DFT results

Lithium incorporated on the strontium sublattice (Li_Sr) in ordered Sr₀.₅Ca₀.₅Se [P4/nmm] was studied in DD-RSH-CAM (remark: further charges may be stable), where its transition level ε(-1/+1) measured from the VBM equals 0.46 eV and its transition level ε(-1/+1) measured down from the CBM equals 3.17 eV.